First-principles data

According to DFT-r2SCAN, BaAl2O3(TeO3) [P-1] has an atomic volume of 16.4 Å^3/atom.
According to r2SCAN+rVV10, BiMo2O7 [Cmcm] has a magnetic moment per atom of 0.00 μB per atom.